First-principles data

Q: What does HSE06 give for platinum replacing silicon (Pt_Si) in β-silicon nitride (charge -1, spin 1/2, about C1 symmetry, nucleus: N with 2 Si at 1.71 to 1.72 Å and 1 Pt at 2.04 Å, 2.04 Å from the atom with the most spin)?
A: The isotropic ¹⁴N hyperfine coupling a is 7.27 MHz, the axial ¹⁴N hyperfine coupling b (A∥ = a + 2b) is 1.95 MHz, the quadrupole coupling eQVzz/h of ¹⁴N is -3.71 MHz, the field-gradient asymmetry η is 0.76, the net spin on the atom (in its Voronoi cell) is 0.032 electrons and the net s spin on the atom (in its PAW sphere) is 0.003 electrons.